Computed values

HSE gives In3SnS6 (space group P21/m) a theoretical band gap of 0.00 eV. HSE predicts that CaZn2Br6·6H2O (space group C2/m) has a theoretical band gap of 5.02 eV.